First-principles data

1. Zr<sub>5</sub>Bi (space group #65): r²SCAN atomic volume 23.3 Å^3/atom
2. MnAl<sub>15</sub>Sb<sub>12</sub>As<sub>4</sub> (space group #160): r2SCAN+rVV10 atomic volume 27.5 Å^3/atom